Computed values

| formula | space group | system | theory | remark | result |
|---|---|---|---|---|---|
| TaNbSi2P2 | P4mm, #99 | - | r2SCAN meta-GGA | - | volume 15 Å³/atom |
| Ti2TaNbC4 (110) | P4mm, #99 | 11.0 Å film | GAM | doubtful: it includes the strain energy of another functional's geometry | surface energy 1.2 J/m2 |
| KBiSeTe (11-20) | R3m, #160 | 8.7 Å film | DFT-LDA | - | electron affinity 3.2 eV |
| Co3Ni8 (100) | C2/m, #12 | 3.8 Å film | GGA-PBEsol | - | surface energy 2.8 J/m2 |
| Mg2NbPd3 (110) | P4/mmm, #123 | 8.2 Å film | HSE06 hybrid DFT | doubtful: it includes the strain energy of another functional's geometry | surface energy 1.4 J/m2 |
| RhZn7 | Fm-3m, #225 | neutral V_Zn center (next to 12 Zn), 32-atom cell | GGA-PBEsol | - | density of states within about 0.4 eV of the Fermi level 0.360 states/eV per atom |
| VSnSSe3 | Pm, #6 | ultrathin sheet, 1 layer | HSE06+D3(BJ) | doubtful | ionization energy 6.0 eV |
| SrCa2Zn9 | C2/m, #12 | Hg_Zn center (site 3 of 3), 1 in 27 | r2SCAN+SOC | doubtful: it includes the strain energy of another functional's geometry | substitution energy -0.3 eV |
| Mg3Y3Pd2Au (10-10) | P-62m, #189 | 12.9 Å film | HSE06 hybrid DFT | doubtful: it includes the strain energy of another functional's geometry | surface energy 1.2 J/m2 |
| Cr4Ru | - | thin (100)-oriented layer, about 10 Å thick ({210} on the underlying cubic axes), with Ta for the outermost Cr | GGA-PBEsol | - | density of states within about 0.2 eV of the Fermi level 1.151 states/eV per atom; spin polarisation near the Fermi level -3.53 %; largest spin moment on one atom 0.280 μB |
| SnSeTe (010) | Pnma, #62 | 4.0 Å film | MS-B86bl | doubtful: it includes the strain energy of another functional's geometry | surface energy 0.2 J/m2 |
| PdTe2 | P-3m1, #164 | Ge_Pd center, 1 in 9 | DFT-LDA | doubtful | density of states within about 0.4 eV of the Fermi level 0.464 states/eV per atom |
| CaY6Se8 | Fm-3m, #225 | neutral V_Y center, 60-atom cell, from the pure elements | HSE06 hybrid DFT | doubtful: it includes the strain energy of another functional's geometry | formation energy 1.0 eV |
| LuSc3In2F14 | Imm2, #44 | - | r2SCAN meta-GGA | - | density 4.494 g/cm³; mean distance to the nearest neighbour 2.155 Å; lattice constant a 6.649 Å; lattice constant b 8.251 Å; lattice constant c 10.85 Å; mean distance from Sc to its 7 nearest neighbours 2.092 Å |
| CuInSn2 (110) | P4/mmm, #123 | 11.3 Å film | r2SCAN meta-GGA | - | work function 4.2 eV |
| Pd7Cu3 | C2/m, #12 | neutral H_i center, 30-atom cell, Pd-rich | SOGGA | doubtful: it includes the strain energy of another functional's geometry | formation energy -0.4 eV |
| Ta3VSe10 | Pm | - | rev-vdW-DF2 | - | computed band gap 0.3 eV |
| PtNi6 (11-20) | R-3m, #166 | 6.4 Å film | GGA-PBEsol | - | surface energy 2.4 J/m2 |
| cubic BaFeO3 | - | Cs_Ba center, 1 in 8 | GGA-PBEsol | - | substitution energy 5.5 eV |
| BaCuAs | P2_13, #198 | - | HSE06 hybrid DFT | - | volume 26 Å³/atom |
| Ti5Ta3C4 | Cm, #8 | neutral V_C center (next to 1 Ta and 5 Ti), 24-atom cell | r2SCAN meta-GGA | - | density of states within about 0.4 eV of the Fermi level 0.684 states/eV per atom |
| PaP2 | P4/nmm | Y substituting for Pa, 1 in 8 | HSE06 hybrid DFT | doubtful | density of states within about 0.4 eV of the Fermi level 0.359 states/eV per atom |
| beta-InSe | - | Co_Se center, 25% Co | PBEsol0 | - | computed gap between filled and empty levels 0.000 eV |
| Zr6C2NSe3 | C2/m, #12 | I_Se center (site 1 of 2), 1 in 9 | DFT-LDA | - | density of states within about 0.4 eV of the Fermi level 0.423 states/eV per atom |